Calculated properties

- hydrogen-terminated silicon (100)-(2×1) with one hydrogen atom at each end of every dimer, band of the C-C stretch of CH bonded to two C and Hf (2 modes per cell) at the reacting site after the step Si-H* + HfCp(NMe2)3 → Si-Hf(C5H5)(NMe2)2* + HNMe2, 1.2 nm² cell: r²SCAN+rVV10 (remark: the product may have lower forms) ω_harm (lowest mode of the band) 1386 cm^-1, highest harmonic frequency in the band 1396 cm^-1
- a-SiO2 (4.1 OH/nm²), band of the O-H stretch of weakly hydrogen-bonded OH bonded to Si (2 modes per cell) at the reacting site before the step O-H* + O-HfCl3* → (O)2HfCl2* + HCl (earlier: HfCl4 binds at O-H and loses Cl as HCl), 1.5 nm² cell: r²SCAN+rVV10 (remark: such values missed their lab check in r2SCAN+rVV10; one small patch, and a learned potential made the glass) ω_harm (lowest mode of the band) 3719 cm^-1, highest harmonic frequency in the band 3750 cm^-1, ω_harm for an E-field along the surface normal 3733 cm^-1, harmonic IR band position for light polarized parallel to the surface 3726 cm^-1
- hydroxylated alpha-Al2O3 (0001) carrying 15.3 × 10¹⁴ bridging OH/cm², band of the symmetric C-H stretch of CH3 bonded to O (3 modes per cell) at the reacting site after the step O-H* + Hf(OMe)4 → O-Hf(OMe)3* + MeOH, 1.4 nm² cell: r²SCAN+rVV10 (remark: such values missed their lab check in r2SCAN+rVV10; the product may have lower forms) ω_harm (lowest mode of the band) 2911 cm^-1, highest harmonic frequency in the band 2948 cm^-1, ω_harm for an E-field along the surface normal 2942 cm^-1, harmonic IR band position for light polarized parallel to the surface 2928 cm^-1
- β-Si3N4(10-10) with 4.5 NH2/nm² and 4.5 NH/nm², band of the symmetric N-H stretch of hydrogen-bonded NH2 bonded to Si (6 modes per cell), 1.3 nm² cell: r²SCAN+rVV10 (remark: such values missed their lab check in r2SCAN+rVV10) ω_harm (lowest mode of the band) 3420 cm^-1, highest harmonic frequency in the band 3432 cm^-1
- Ge(100)-(2×1), with one OH and one H on each dimer, and every OH on the same side of the row, band of the Ge-O stretch of OH bonded to Ge (3 modes per cell) at the reacting site before the step O-H* + SiMe3(NMe2) → O-SiMe3* + HNMe2, 1.3 nm² cell: r²SCAN+rVV10 ω_harm (lowest mode of the band) 641 cm^-1, highest harmonic frequency in the band 654 cm^-1
- (010) facet of beta-phase Ga2O3 hydroxylated to 5.8 terminal and 5.8 bridging OH sites per nm², band of the bend of OH bonded to two Ga (mixed with the bend of OH bonded to Ga; the 5th highest in wavenumber of 6 such; 5 modes per cell), 1.4 nm² cell: r²SCAN+rVV10 (remark: such values missed their lab check in r2SCAN+rVV10; noisy force constants) ω_harm (lowest mode of the band) 821 cm^-1, highest harmonic frequency in the band 871 cm^-1, ω_harm for an E-field along the surface normal 836 cm^-1, harmonic IR band position for light polarized parallel to the surface 848 cm^-1